First-principles data

[HSE06-D3(BJ)//r2SCAN+rVV10] otherwise clean InAs(110), reaction AsH3(g) + CH3* → AsH2* + CH4(g) (exchange with a surface group; the molecule's H atom bonds to the surface group's C atom, and the rest of the molecule stays on the surface) at a surface In atom, a neighbouring As bears H, 1.57 nm² cell (remark: not checked against measurements): activation barrier (from the adsorbed state) = 0.94 eV, transition-state energy (relative to the separated reactants) = 0.12 eV, reverse barrier (from the adsorbed products) = 1.65 eV